According to RPBE//r2SCAN+rVV10, the ligand transfer F* + AlH(CH3)2 → H* + AlF(CH3)2, which hands H to a top Al atom (originally bonded to 5 F) on (01-12) surface of α-AlF3 at its pentacoordinate site (surface area of 1.92 nm² per cell) (remark: r2SCAN+rVV10 missed its lab check on barriers; a lower path may exist; the saddle may be that of another motion) has an activation barrier (from the adsorbed state) of 2.14 eV, a transition-state energy (relative to the separated reactants) of 0.63 eV, a reverse barrier (from the adsorbed products) of 1.99 eV and an overall barrier (largest rise from any state to a later one, desorption included) of 2.14 eV.
According to rev-vdW-DF2//r2SCAN+rVV10, the removal of one surface atom as GeCl(g) on Ge(100)-(2×1), with one OH and one H on each dimer, and every OH on the same side of the row, after replacing 0.8 OH per nm² by Cl (1.28 nm² cell) (remark: not checked against measurements; an upper bound) has a removal energy (at the easiest site found, with any ligands taken from the surface) of 4.32 eV.
At the PBE0-D3(BJ)//ωB97X-D3(BJ) level, the gas-phase fragmentation MoCl5(hmds) → MoCl5 + hmds (hmds: bis(trimethylsilyl)amido) (remark: not checked against measurements; the double hybrid and the other functionals disagree) shows a bond dissociation energy at 0 K of 1.39 eV.
At the r2SCAN+rVV10 level, a slab model of the orthorhombic Pca21 Hf0.5Zr0.5O2 (101) surface (free-standing, 8 cation layers) (polar direction c, Hf/Zr/Hf/Zr plane sequence, each surface loses 1 O per 37 Å² cell and gains 2 Cl per O lost) (remark: not checked against measurements; it may have no barrier to the lower form; only metastable) shows a polar displacement in the film's middle as a share of the bulk's (along the bulk's direction) of 51 %, a polar displacement of the cations relative to the anions in the film's middle (in-plane magnitude) of 0.149 Å and a polar displacement of the cations relative to the anions in the film's middle (toward the positive face) of 0.059 Å.
According to DFT (PBEsol), Ti randomly substituted for Rh in Rh (Fm-3m) (defect-to-lattice-site ratio 12.0:100) has a root-mean-square displacement of the atoms from their lattice sites of 0.05 Å and a largest principal strain against the perfect crystal at equal volume (in any cell, uncertain by up to 2 points) of 0.2 %.
At the r2SCAN meta-GGA level, Si DB with Si_2O backbonding near the HfO2/Si(001) interface (0.4 Å into the Si from interface 1, the upper (001) face of Si against HfO2, total charge 0, reaction: Si-F + H2O → Si-OH + HF) (remark: one path at one site in one model; an end point may not be fully relaxed; more than one step, with one saddle converged; not checked against measurements) shows a forward barrier of 0.73 eV and a reverse barrier of 0.05 eV.
According to r2SCAN meta-GGA, the silicon–nitrogen complex (Si_As–N_As) in cubic GaAs (charge -1, Cs symmetry, local vibrational mode: the 6th highest of 6, mainly a stretch of Ga-Si) has a share of the mode's kinetic energy (on the defect's Si) of 0.79, a share of the mode's kinetic energy (on a Ga 2.12 Å from the defect's N) of 0.12, a share of the mode's kinetic energy (on a Ga 2.37 Å from the defect's Si, the higher in share of 2 such) of 0.03, a share of the mode's kinetic energy (on a Ga 2.37 Å from the defect's Si, the lower in share of 2 such) of 0.03, a share of the mode's kinetic energy (on a Ga 2.41 Å from the defect's Si) of 0.02 and an angle of the motion from a ⟨111⟩ direction (for the defect's Si) of 5 degrees.
According to r2SCAN+rVV10 + harmonic transition-state theory on rescaled r2SCAN geometries and vibrations, S migration by the interstitial mechanism in Mo3Si (Pm-3n) (remark: not checked against measurements; most of the impurity would be trapped at vacancies, so a measured diffusivity would be lower) has a log10 of the diffusivity in m²/s (100 °C) of -12.5, a log10 of the diffusivity in m²/s (400 °C) of -9.9, a log10 of the diffusivity in m²/s (800 °C) of -8.7, an activation energy of diffusion (Arrhenius slope at 400 °C) of 0.44 eV and a log10 of the diffusion prefactor D0 in m²/s (400 °C) of -6.6.
At the rev-vdW-DF2//r2SCAN+rVV10 level, the etch step (*O)2SiF2 + Cl(g) → (*O)SiClF2 + *O• (Cl• breaking the Si-O back bond, from the Si side) on amorphous SiO2 surface with an F coverage of 4.1 nm⁻² (initial bond lengths at one Si site: Si–F 1.56 and 1.58 Å, Si–O 1.60 and 1.61 Å, cell area 1.45 nm²) (remark: not checked against measurements; one patch of a glass that a learned potential made; one site of one small amorphous model; the surface is metastable, as it has a lower form; without the halogen atom's spin-orbit coupling) shows an adsorption energy before reaction (negative if bound) of -0.23 eV, a reaction energy (from the separated reactants to the product) of 1.13 eV and a reaction energy (from the separated reactants to the product, at the best site found) of 0.91 eV.
At the r2SCAN meta-GGA level, diffusion of the pair of substitutional Cl and a vacancy on Co sites along the Σ11 (113)[1-10] symmetric tilt grain boundary in fluorite CoSi2 (remark: not checked against measurements) shows a segregation energy from the same defect in bulk CoSi2 (negative if bound) of -2.58 eV.
At the r2SCAN ΔSCF on r2SCAN+rVV10 geometries level, a Si atom (bonded to 3 H, and to 2 Ti of the surface) of intact adsorbed SiH3 on bare TiN(100) surface (surface coverage 0.86 nm⁻²) (remark: its lab check passed, but had no case like this) shows a core-level Si 2p3/2 binding energy (from the Fermi level, calibrated to one measured line) of 99.81 eV.
According to r2SCAN ΔSCF on r2SCAN+rVV10 geometries, a Cl atom (in Cl4Si2; bonded to Si) of the adsorbed product of the step O-H* + O-Si(SiCl3)Cl2* → (O)2Si(SiCl3)Cl* + HCl (earlier: Si2Cl6 binds at O-H and loses Cl as HCl; SiCl3 = trichlorosilyl) on hydroxylated α-Al2O3(0001), with 15.3 bridging OH per nm² (coverage 0.73 per nm²) (remark: its lab check passed, but had no case like this; the product may have lower forms) has a core-level Cl 2p3/2 binding energy (from the vacuum level of the adsorbate-free surface, calibrated to one measured line) of 203.57 eV.
According to HSE06 hybrid DFT, C interstitial near the amorphous Al2O3/amorphous InGaZn4O7 interface (5.7 Å into the amorphous InGaZn4O7 from interface 2, bonded to 3 O at charge +4, bonded to 1 In + 2 O at charge +2) (remark: one site in one model; a metastable level; the glass itself may hold the carrier; includes a wider rearrangement of the stack; not converged with the cell's size; its depth differs with its charge; this method missed its lab check) has a transition level above valence band of amorphous InGaZn4O7 (+3/+2) of 0.83 eV, a transition level below conduction band of amorphous InGaZn4O7 (+3/+2) of 1.64 eV, a transition level above valence band of amorphous Al2O3 (+3/+2) of 1.10 eV and a transition level below conduction band of amorphous Al2O3 (+3/+2) of 4.34 eV.
According to DD-PBE0 on HSE06 geometries, rhodium at the titanium position in rutile TiO2 (charge 0, spin 1/2, about C2h symmetry, nucleus: Rh with 6 O at 1.95 to 2.00 Å, part of the defect and with the most spin) has a net spin on the atom (in its Voronoi cell) of 0.614 electrons.
According to DD-r2SCAN, antimony at the yttrium position in C-type Y2O3 (at the Y site with 6 O neighbors (average distance 2.28 Å), spin moment 0 μB in the 0 charge state and 1 μB in the -1 charge state, with the -1 charge state in a metastable structure) (remark: one charge is never the lowest (negative U); such values missed their lab check) has a vertical photoionization energy (electron release from charge -1) of 3.30 eV.
At the HISS + transition-state theory with r2SCAN prefactors level, interstitial H in amorphous Sn-Zn-O with an Sn/Zn atomic ratio of 1/2 (structure 3, 154 atoms per cell) (remark: a learned potential made the glass; the activation energy is too high, to judge by measurements on In-Ga-Zn oxides) shows a log10 of the defect's diffusivity in cm²/s (at 100 °C, Fermi level at the conduction band minimum, with trapping at charge -1) of -24.0, a log10 of the defect's diffusivity in cm²/s (at 200 °C, Fermi level at the conduction band minimum, with trapping at charge -1) of -18.9, a log10 of the defect's diffusivity in cm²/s (at 300 °C, Fermi level at the conduction band minimum, with trapping at charge -1) of -15.5 and a log10 of the defect's diffusivity in cm²/s (at 400 °C, Fermi level at the conduction band minimum, with trapping at charge -1) of -13.2.
According to HISS + transition-state theory with a kT/h prefactor, a regular O atom near the interface of SiO2 on Si0.75Ge0.25(001) strained to Si (0.2 Å into the Si0.75Ge0.25 from interface 2, total charge +1, reaction: H in a bond of the channel → H on the interface's O) (remark: one path at one site in one model; more than one step, with one saddle converged; not checked against measurements) has a log10 of the zero-point-corrected forward rate per second (at 125 °C) of -8.6, a log10 of the zero-point-corrected forward rate per second (at 400 °C) of 0.4, a log10 of the zero-point-corrected reverse rate per second (at 125 °C) of -7.3 and a log10 of the zero-point-corrected reverse rate per second (at 400 °C) of 1.2.
At the RPBE on rescaled r2SCAN geometries level, Br bound to the C vacancy in C1 W1 (P-6m2) (Br adjacent to 6 W and 8 C, including the cost of creating the C vacancy, relative to gas-phase Br2 and pure carbon) (remark: not checked against measurements) shows a solution energy (without zero-point energy) of 6.20 eV and a solution energy (with zero-point energy from r2SCAN) of 6.25 eV.
At the r2SCAN meta-GGA level, an O atom (bonded to 3 In; to 3 In and 1 Zn without the defect; 3.84 Å from the defect) at interstitial H (charge -1; as a hydroxyl; nearest metals In at 2.4 Å, In at 2.7 Å, In at 2.7 Å, In at 2.8 Å and Zn at 2.8 Å) in amorphous In-Zn oxide (In:Zn = 2:1) (remark: such values missed their lab check; a learned potential made the glass; the structure isn't a minimum in HSE06; it may ionize in a larger cell; metals trap two of the electrons, and in HSE06 such forms are almost never as stable as charge +1) shows a quadrupole coupling C_Q of ¹⁷O of -4.46 MHz and a field-gradient asymmetry η of 0.69.
According to r2SCAN meta-GGA, rhenium at the aluminum position in Al8 As7 Sb1 (F-43m) (ordered alloy, 16e site, first shell of 3 As and 1 Sb atoms, mean neighbour distance 2.49 Å) (remark: this charge state isn't settled) has a Bader charge of the Re atom (defect charge +1) of 0.37 e.
At the r2SCAN ΔSCF on r2SCAN+rVV10 geometries level, a surface Hf atom (bonded to 4 F and O, and to O and C of the adsorbate; 0.2 Å below the adsorbate-free surface's top heavy atom) beside intact adsorbed AlMe2(OiPr) on fluorinated m-HfO2(-111) slab with 18.3 F atoms per nm² of surface (surface coverage 0.76 nm⁻²) (remark: its lab check passed, but had no case like this; the surface is metastable, as it has a lower form; a bond of the surface opens; less sure, as electrons probably drifted into a level that the hole pulls down; less sure for a transition metal in a compound) shows a core-level Hf 4f7/2 binding-energy shift (relative to the substrate's own line) of 1.19 eV and a final-state (screening) part of the Hf 4f7/2 shift (relative to the substrate's own line) of 0.54 eV.
At the rev-vdW-DF2 level, an adsorbed Bi4 cluster on fully H-capped 4H-SiC(0001) (one Si–H bond per top-layer Si) (lowest-energy structure found, unreacted with the surface) (remark: the same calculation in r2SCAN+rVV10 missed its lab check) shows a binding energy per atom against free atoms (positive if bound) of 2.35 eV and an energy to split into adsorbed clusters of 2 and 2 atoms of 3.00 eV.
At the PBEsol (partly with r2SCAN force constants) + T-matrix and Boltzmann transport level, a nickel interstitial defect in bixbyite In2O3 (Ia-3) (defect charge +2, spin moment 2 μB, concentration 1·10²⁰ cm⁻³, neglecting scattering by free electrons and holes) (remark: the same calculation in r2SCAN missed its lab check on dopants that give free carriers; the defect's scattering is probably a little low; leaves out scattering by the defect's spin or reorientation) shows a lattice thermal conductivity at 300 K (with only the defect's force-constant change, as if it had no mass) of 10.9 W/(m K).
At the PW6B95-D3(BJ)//ωB97X-D3(BJ) level, the gas-phase protolysis Cu(dmap)2 + HN(CH3)2 → Cu(N(CH3)2)(dmap) + Hdmap (Hdmap: 1-dimethylamino-2-propanol, dmap: 1-dimethylamino-2-propoxide) (remark: the same calculation in ωB97M-V missed its lab check on activation energies; the saddle lies below the separated products) shows an activation enthalpy at 298 K (from separated reactants, doublet path) of 41.8 kJ/mol.